Calculations on an Os-for-Zn substitution (Os_Zn) in wurtzite ZnO (space group P63mc) (charge +1, spin 3/2, about Cs symmetry, nucleus: Zn with 4 O at 1.95 to 1.97 Å, 3.53 Å from the atom with the most spin, mean of 2 alike) with DD-PBE0 on HSE06 geometries (remark: the ground state is unsure) yield a ⁶⁷Zn quadrupolar coupling constant C_Q of -3.42 MHz and a Voronoi spin population of the atom of 0.008 electrons.
Calculations on an F atom (bonded to Ta, and to Ir of the surface; one of 2 alike) of intact adsorbed TaF5 on pristine Ir(111) (at a coverage of 0.98/nm²) with PBEsol ΔSCF on r²SCAN+rVV10 geometries (remark: its lab check passed, but had no case like this) yield a F 1s binding energy (referenced to the Fermi level, calibrated to one measured line) of 684.02 eV.
Calculations on a vacancy on the Ge sublattice neighboring a Sb-for-Ge substitution (V_Ge–Sb_Ge) in rutile GeO2 (space group P42/mnm) (charge -2, spin 1/2, about C1 symmetry, nucleus: O with 3 Ge at 1.86 to 1.92 Å, 2.56 Å from the atom with the most spin) with DD-PBE0 on HSE06 geometries yield a ¹⁷O A_iso of -4.33 MHz, a ¹⁷O dipolar hyperfine coupling T (A∥ = a_iso + 2T) of -4.10 MHz, a ¹⁷O NQCC of 7.60 MHz and a Voronoi spin population of the atom of 0.019 electrons.
Calculations on H impurity at the Σ5 (210)[001] symmetric tilt grain boundary in face-centered cubic Ag (area per solute atom of 0.75 nm²) with DFT-r2SCAN (remark: only its sign was checked against measurements) yield a Δ(2γ_int) per solute atom in the Rice-Wang model, solute at its most stable site on either fracture surface (negative = embrittling) of -0.41 eV and a change in work of separation per unit area (solute at its most stable site on either fracture surface) of -0.09 J/m2.
Calculations on a C atom (in CHO2; bonded to H and 2 O) of reacted HCOOH (split into CHO2 (on In) and H (on O)) on hydroxylated bixbyite In2O3(111), with 3.4 bridging OH per nm² (coverage 0.56 per nm²) with PBEsol ΔSCF on r²SCAN+rVV10 geometries (remark: not checked against measurements; other products may be lower; less sure, as electrons probably drifted into a level that the hole pulls down) yield an E_B(C 1s) − E_B(C 1s of gaseous HCOOH, site bonded to H and 2 O) of -2.75 eV.
Calculations on an In atom (bonded to 6 O; 3.77 Å from the defect) at an O vacancy holding one H (charge -1; as H on metal; the missing O was bonded to 3 In and 1 Ga; nearest metals In at 2.2 Å, In at 2.6 Å, Ga at 2.7 Å, In at 2.8 Å and In at 3.3 Å) in amorphous indium gallium zinc oxide with an atomic ratio of In:Ga:Zn = 5:1:6 with DFT-r2SCAN (remark: such values missed their lab check, which had only other elements; a learned potential made the glass; it may ionize in a larger cell; metals trap two of the electrons, and in HSE06 such forms are almost never as stable as charge +1) yield a ¹¹⁵In nuclear quadrupole coupling constant (C_Q) of 206 MHz and an electric field gradient asymmetry parameter of 0.45.
Calculations on the gas-phase reaction VOCl3 + HCOOH → VO(HCOO)Cl2 + HCl with ωB97M-V//ωB97X-D3(BJ) yield an Eckart κ(T) for the highest transition state at T = 100 °C of 1, an Eckart κ(T) for the highest transition state at T = 200 °C of 1, an Eckart κ(T) for the highest transition state at T = 300 °C of 1 and an Eckart κ(T) for the highest transition state at T = 400 °C of 1.
Calculations on a Ti atom (in C6H18N3Ti; bonded to 3 N, and to 2 O of the surface) of the adsorbed product of the step Ti(NMe2)4 → Ti(NMe2)3* + NMe2* on (110) surface of tungsten with a 2×1 superstructure of oxygen in threefold hollows at half-monolayer coverage (at a coverage of 0.88/nm²) with PBEsol ΔSCF on r²SCAN+rVV10 geometries (remark: its lab check passed, but had no case like this; its calibration, in a metal, may not carry over; the product may have lower forms; less sure for a transition metal in a compound) yield a Ti 2p3/2 binding energy (referenced to the Fermi level, calibrated to one measured line) of 455.16 eV.
Calculations on the reaction Si-O + HBr → Si-Br + H-O of one molecule with one Si-O bond in B- and P-doped silica glass with B:P:Si = 3:2:14 (simulated as Si28B6P4O75) (for one reaction site picked to give a low-energy transition state, where O joining 1 B and 1 Si at 123° is displaced from Si bonded to 4 O, breaking a 1.62 Å bond) with r²SCAN+rVV10 (remark: the glass is a bond-switching model; a higher saddle may lie on the way) yield a computed transition-state band gap at Γ of 5.35 eV.
With DFT-r2SCAN, we obtain for interstitial O2 in a-InGaZnO with In:Ga:Zn = 2:1:3 (void-adjacent site where it sits as triplet O2 in charge state 0, one O not bonded to any metal, the other bonded to Zn at 2.39 Å) (remark: a learned potential made the glass; not checked against measurements, and a related check on crystals missed; one site in one model; includes a lasting rearrangement of the glass) a defect correlation energy U_eff of 0.02 eV.
With DFT-HSE06, we obtain for Ir on Hf's site in monoclinic HfO2 (space group P21/c) (charge 0, spin 1/2, about C1 symmetry) a total hafnium spin population of 0.01 electrons, a total iridium spin population of 0.75 electrons and a total oxygen spin population of 0.24 electrons.
With r²SCAN on HSE06 geometries, we obtain for a Ti-for-Mg substitution neighboring a B-for-Mg substitution (Ti_Mg–B_Mg) in B1 MgO (charge 0, spin 3/2, about C1 symmetry, nucleus: O with 5 Mg at 1.96 to 2.05 Å, 4.81 Å from the atom with the most spin) (remark: a state with opposed spins is lower; the ground state is unsure; in a test radical the isotropic part was over 25% off the all-electron value) a ¹⁷O A_iso of -15.6 MHz and a ¹⁷O dipolar hyperfine coupling T (A∥ = a_iso + 2T) of -1.74 MHz.
Calculations on an O atom (bonded to 1 Ga and 3 Zn; 3.73 Å from the defect) at an O vacancy holding two H (charge +2; as one H on metal and a hydroxyl; the missing O was bonded to 2 Ga and 1 Zn; nearest metals Ga at 1.8 Å, Ga at 1.9 Å, Zn at 2.6 Å, Ga at 2.9 Å and Ga at 3.7 Å) in amorphous indium gallium zinc oxide with an atomic ratio of In:Ga:Zn = 1:4:1 with DFT-r2SCAN (remark: such values missed their lab check; a learned potential made the glass) yield a NQCC C_Q for ¹⁷O of 2.28 MHz and an electric field gradient asymmetry parameter of 0.78.
With transition-state theory on ωB97M-V//r²SCAN+rVV10, we obtain for the reaction O-H* + O-TaCl4* → (O)2TaCl3* + HCl (later ligand exchange; following O-H* + TaCl5 → O-TaCl4* + HCl; the grafted Ta is bonded to one O and two OH of the surface) on hydroxylated α-Al2O3(0001), with 15.3 bridging OH per nm² (1.37 nm² cell) (remark: r2SCAN+rVV10 missed its lab check on barriers; a higher saddle may lie on the way; the products lie above the transition state) a log10 of the rate coefficient for crossing the barrier, in s⁻¹, at 100 °C of 4.2, a log10 of the rate coefficient for crossing the barrier, in s⁻¹, at 200 °C of 6.0, a log10 of the rate coefficient for crossing the barrier, in s⁻¹, at 300 °C of 7.2 and a log10 of the rate coefficient for crossing the barrier, in s⁻¹, at 400 °C of 8.1.
With ωB97X-D3(BJ), we obtain for the reactant complex of the gas-phase oxidative addition RhCl3 + H2S → RhH(SH)Cl3 (singlet) a r_S–H (bond cleaved in the reaction) of 1.35 angstrom, a Mayer bond order of the S–H bond broken in the reaction of 0.94, a Rh–S separation for the bond created by the reaction of 2.18 angstrom, a MBO(Rh–S) for the bond formed during the reaction of 0.97, a Rh–H separation for the bond created by the reaction of 2.78 angstrom and a MBO(Rh–H) for the bond formed during the reaction of 0.00.
Calculations on the reaction Hf-N + HCl → Hf-Cl + H-N of one molecule with one Hf-N bond in amorphous Hf2Si2O5N2 (at one 2.01 Å bond picked for a low transition state, with the attacked Hf bonded to 3 O and 2 N, and the leaving N to 4 Hf at angles of 96°, 103° and 151° to the bond) with PBE0-D3(BJ) on r²SCAN+rVV10 geometries (remark: a learned potential made the glass) yield a computed gamma-point energy gap of the simulation cell before exposure to the molecule of 4.85 eV.